Calculated properties

Crystal & Symmetry & System & Method & Remark & Result & expt. \\
\hline
Ti$_{2}$PtRhCu$_{2}$Al$_{2}$ & P$\bar{4}$m2 & - & DFT (r2SCAN) & - & formation enthalpy -0.73 eV atom⁻¹ & - \\
hafnium tin sulfide (Hf$_{2}$SnS$_{6}$) & C2/m & - & rVV10 & - & hole effective mass (harmonic mean over directions) 0.615 mₑ; VRH shear modulus G 21.32 GPa; Hill Young's modulus E$_{H}$ 53.67 GPa; isotropic Poisson ratio (VRH) 0.259 & - \\
Al$_{3}$PAsSb & Cm & +2.25% shear strain between [010] and [001] & DFT (r2SCAN) & without LO-TO splitting & highest Γ-point phonon frequency 420 cm⁻¹ & - \\
Mg$_{3}$HgS$_{3}$Se & Cm & - & PET-MAD-S 1.6 (machine-learned potential) & - & volume 24.4 Å³/atom & - \\
BaAg$_{2}$SiSTe$_{3}$ & Cm & - & MACE-MPA-0 (machine-learned potential) & without LO-TO splitting & highest Γ-point phonon frequency 450 cm⁻¹ & - \\
PTe & I4/mmm & - & rVV10 & - & computed VBM–CBM gap 0.00 eV & - \\
BaVN3 & Cmcm & at 16 GPa & hybrid DFT (HSE06) & doubtful & computed VBM–CBM gap 0.32 eV & - \\
GaB4P4Sb & I-4 & - & PET-OMat-S (machine-learned potential) & without LO-TO splitting & highest Γ-point phonon frequency 716 cm⁻¹ & - \\
yttrium scandium gallium nitride (YScGa$_{2}$N$_{4}$) & P4/mmm & - & vdW-DF3-opt1 & - & density of electronic states g(E) within roughly 0.2 eV on either side of the Fermi level 0.126 states/eV per atom & - \\
titanium tantalum carbide (Ti$_{3}$TaC) & Pm$\bar{3}$m & - & SevenNet-l3i5 (machine-learned potential) & - & volume 14.9 Å³/atom & - \\
potassium calcium bismuth arsenide (K$_{2}$Ca$_{2}$BiAs) & P4mm & +1.5% biaxial strain in the (001) plane & DFT (PBEsol) & - & E$_{strained}$ − E$_{unstrained}$ 1.555 meV atom⁻¹; mean in-plane stress (negative in compression) 0.452 GPa & - \\
Y2TeS & P63/mmc & - & hybrid DFT (HSE06) & - & density of electronic states g(E) within roughly 0.2 eV on either side of the Fermi level 0.207 states/eV per atom; VRH shear modulus G 47.03 GPa; Hill Young's modulus E$_{H}$ 118.2 GPa; second-order elastic constant C$_{11}$ 123.2 GPa; second-order elastic constant C$_{12}$ 48.71 GPa; second-order elastic constant C$_{13}$ 62.02 GPa & - \\
L12 CrPt$_{3}$ & - & - & PBEsol+DMFT & - & maximum long-time d-shell magnetic moment in the paramagnetic phase 3.538 μ_B; largest instantaneous d-shell magnetic moment 3.777 μ_B & - \\
In$_{7}$As$_{5}$Sb$_{2}$ & I$\bar{4}$m2 & - & vdW-DF3-opt1 & doubtful: it includes the strain energy of another functional's geometry & formation enthalpy -0.14 eV atom⁻¹ & - \\
CdAgZn intermetallic & P$\bar{6}$m2 & - & DFT (r2SCAN) & - & volume 17.4 Å³/atom & - \\
LiNa2BiCl6 & R3 & - & CAM-B3LYP & - & computed VBM–CBM gap 7.84 eV & - \\
alpha-cristobalite germanium(IV) oxide & P4$_{1}$2$_{1}$2 & +3% biaxial strain in the (110) plane & r²SCAN+D3(BJ)-ATM & - & ε$_{s}$ 5.3 & unstrained GeO2 (phase not stated): static permittivity = 7.44 (in the basal plane, 298 K, infrared) \\
BaZrCu intermetallic & P4/nmm & - & hybrid DFT (HSE06) & - & density of electronic states g(E) within roughly 0.2 eV on either side of the Fermi level 0.990 states/eV per atom & - \\
Mo4WRu3 & I4/mmm & on the lattice of Ta4WRu3 & DFT (r2SCAN) & - & density of electronic states g(E) within roughly 0.2 eV on either side of the Fermi level 1.303 states/eV per atom & - \\
iron cobalt germanide (FeCo$_{4}$Ge$_{3}$) & P4/mmm & - & HSEsol & - & computed VBM–CBM gap 0.00 eV & - \\
K$_{2}$PdF$_{3}$Br & Amm2 & - & vdW-DF-cx & - & computed smallest valence-to-conduction band gap at the same k-point 0.971 eV & - \\
Sr$_{3}$ZnN$_{2}$O & P4/mmm & - & PET-OMAD-S (machine-learned potential) & - & frequency of the lowest Γ-point optical mode (negative values denote imaginary frequencies) 84.72 cm⁻¹; lattice thermal conductivity (κ$_{xx}$ + κ$_{yy}$ + κ$_{zz}$)/3 at 300 K 3.933 W m-1 K-1; basal-plane (⊥ c) lattice thermal conductivity at T = 300 K 4.084 W m-1 K-1; lattice thermal conductivity in the c direction at 300 K 3.632 W m-1 K-1; isotropic average of the lattice thermal conductivity tensor at 300 K in the absence of isotopic disorder 3.984 W m-1 K-1 & - \\
molybdenum vanadium carbide (Mo$_{2}$VC$_{2}$) & R$\bar{3}$m & - & hybrid DFT (HSE06) & - & computed VBM–CBM gap 0.00 eV & - \\
Hg5SSeTe3 & R3m & - & DFT (LDA) & - & volume 30.9 Å³/atom & - \\
cadmium monosulfide & P3$_{2}$21 & - & rVV10 & - & highest Γ-point phonon frequency of the simulation cell 281.6 cm⁻¹ & - \\
Pd$_{3}$Zn intermetallic & P$\bar{6}$m2 & - & DFT (r2SCAN) & - & crystal density 10.94 g cm⁻³; ⟨d$_{NN}$⟩ 2.630 Å; a 2.795 Å; length of lattice vector c 8.626 Å; Pd-site bond length averaged over the 12 nearest neighbours 2.765 Å & - \\
SbNbO4 & Cmc21 & - & DFT (PBEsol) & without LO-TO splitting & highest Γ-point phonon frequency 873 cm⁻¹ & - \\
orthorhombic perovskite potassium metaniobate & - & +3.38% shear strain between [001] and [100] & hybrid DFT (HSE06) & - & computed VBM–CBM gap 3.55 eV & - \\
Mg$_{2}$Zn$_{3}$Al intermetallic & R$\bar{3}$m & +0.8% biaxial strain in the (0001) plane & PET-OMAD-S (machine-learned potential) & - & volume 16.7 Å³/atom & - \\
ordered Ga$_{0.5}$Al$_{0.5}$N & P$\bar{4}$m2 & +0.8% biaxial strain in the (001) plane & DFT (LDA) & - & computed smallest valence-to-conduction band gap at the same k-point 2.909 eV & - \\
Nb$_{2}$Ni$_{3}$Pt intermetallic & C2 & - & RPA@r²SCAN & doubtful: it includes the strain energy of another functional's geometry & formation enthalpy -0.34 eV atom⁻¹ & - \\
AlB2 & P6/mmm & - & DFT (PBEsol) & - & ρ$_{ab}$ (phonon-limited, 300 K) 3.797 μΩ-cm; e-ph resistivity at 300 K (I ∥ c) 3.269 μΩ-cm; λ$_{e}$-ph 0.425; electron mean free path at 300 K 29.10 nm & - \\